Simulation summary

Q: What does r²SCAN give for Ba₂Rh₄BiSb₃ (P-4m2)?
A: The ε_2 at 3 eV excluding the intraband (Drude) term is 5.7 and the ε_2 at 5 eV excluding the intraband (Drude) term is 8.8.

Task: estimate the r²SCAN result for Sc6BiSb3As2 (C2/m).
Answer: ε_2 at 0.5 eV excluding the intraband (Drude) term 7.5, ε_2 at 0.75 eV excluding the intraband (Drude) term 5.5, ε_2 at 1 eV excluding the intraband (Drude) term 13, ε_2 at 1.25 eV excluding the intraband (Drude) term 16, ε_2 at 1.5 eV excluding the intraband (Drude) term 16 and ε_2 at 2 eV excluding the intraband (Drude) term 14

Task: estimate the r²SCAN result for Sr₂Ag₃ZnIn₄ (P-4m2).
Answer: ε_2 at 3 eV excluding the intraband (Drude) term 7.5 and ε_2 at 5 eV excluding the intraband (Drude) term 3.7

Q: What does r²SCAN give for PrNi₉Si₂ (I4₁/amd)?
A: The ε_2 at 3 eV excluding the intraband (Drude) term is 10 and the ε_2 at 5 eV excluding the intraband (Drude) term is 6.3.

Task: estimate the r²SCAN result for La₂PdAuGe₂ (P-6m2).
Answer: ε_2 at 0.5 eV excluding the intraband (Drude) term 24, ε_2 at 0.75 eV excluding the intraband (Drude) term 47, ε_2 at 1 eV excluding the intraband (Drude) term 40, ε_2 at 1.25 eV excluding the intraband (Drude) term 36, ε_2 at 1.5 eV excluding the intraband (Drude) term 21 and ε_2 at 2 eV excluding the intraband (Drude) term 7.8

Q: What does r2SCAN+rVV10 give for Ni3PtSe8 (R-3m)?
A: The ε_2 at 0.5 eV excluding the intraband (Drude) term is 8.8, the ε_2 at 0.75 eV excluding the intraband (Drude) term is 13, the ε_2 at 1 eV excluding the intraband (Drude) term is 25, the ε_2 at 1.25 eV excluding the intraband (Drude) term is 23, the ε_2 at 1.5 eV excluding the intraband (Drude) term is 20 and the ε_2 at 2 eV excluding the intraband (Drude) term is 21.

Q: What does r²SCAN give for TiTa₅Mn₄ (P4/mmm)?
A: The ε_2 at 3 eV excluding the intraband (Drude) term is 26 and the ε_2 at 5 eV excluding the intraband (Drude) term is 15.

Q: What does r²SCAN give for Li₆Ag₅Zn (C2/m)?
A: The ε_2 at 3 eV excluding the intraband (Drude) term is 2.5 and the ε_2 at 5 eV excluding the intraband (Drude) term is 2.2.

Task: estimate the r²SCAN result for Sc₃RuRh₂Si₃ (Amm2).
Answer: ε_2 at 3 eV excluding the intraband (Drude) term 21 and ε_2 at 5 eV excluding the intraband (Drude) term 8.4

Task: estimate the r²SCAN result for La₂CoZnIn (P4/mmm).
Answer: ε_2 at 3 eV excluding the intraband (Drude) term 10 and ε_2 at 5 eV excluding the intraband (Drude) term 6.5

Q: What does r²SCAN give for ThB₄ (P4/mbm)?
A: The ε_2 at 3 eV excluding the intraband (Drude) term is 9.6 and the ε_2 at 5 eV excluding the intraband (Drude) term is 10.

Task: estimate the r²SCAN result for FeCu₄Zn₅ (P4/mmm).
Answer: ε_2 at 0.5 eV excluding the intraband (Drude) term 75, ε_2 at 0.75 eV excluding the intraband (Drude) term 29, ε_2 at 1 eV excluding the intraband (Drude) term 15, ε_2 at 1.25 eV excluding the intraband (Drude) term 11, ε_2 at 1.5 eV excluding the intraband (Drude) term 11 and ε_2 at 2 eV excluding the intraband (Drude) term 11

Q: What does r²SCAN give for Ag₄SF₂ (P2₁/m)?
A: The ε_2 at 3 eV excluding the intraband (Drude) term is 6.0 and the ε_2 at 5 eV excluding the intraband (Drude) term is 4.8.

Task: estimate the r²SCAN result for Rh4PdIn5 (P4/mmm).
Answer: ε_2 at 0.5 eV excluding the intraband (Drude) term 68, ε_2 at 0.75 eV excluding the intraband (Drude) term 34, ε_2 at 1 eV excluding the intraband (Drude) term 20, ε_2 at 1.25 eV excluding the intraband (Drude) term 15, ε_2 at 1.5 eV excluding the intraband (Drude) term 13 and ε_2 at 2 eV excluding the intraband (Drude) term 12

Task: estimate the r²SCAN result for Ti₂MnCo (Fm-3m).
Answer: ε_2 at 0.5 eV excluding the intraband (Drude) term 60, ε_2 at 0.75 eV excluding the intraband (Drude) term 50, ε_2 at 1 eV excluding the intraband (Drude) term 35, ε_2 at 1.25 eV excluding the intraband (Drude) term 26, ε_2 at 1.5 eV excluding the intraband (Drude) term 25 and ε_2 at 2 eV excluding the intraband (Drude) term 30

Task: estimate the r2SCAN+rVV10 result for SrIn₂Bi₂ (Cmcm).
Answer: ε_2 at 0.5 eV excluding the intraband (Drude) term 75, ε_2 at 0.75 eV excluding the intraband (Drude) term 52, ε_2 at 1 eV excluding the intraband (Drude) term 41, ε_2 at 1.25 eV excluding the intraband (Drude) term 23, ε_2 at 1.5 eV excluding the intraband (Drude) term 20 and ε_2 at 2 eV excluding the intraband (Drude) term 25